Simulation summary

| compound | symmetry | system | method | remark | substitution energy E_sub [eV] |
|---|---|---|---|---|---|
| Ag4CdGe2S7 | Cc | B substituting for Ge (site 2 of 2), 1 in 4 | r2SCAN+SOC | doubtful: it includes the strain energy of another functional's geometry | 0.83 |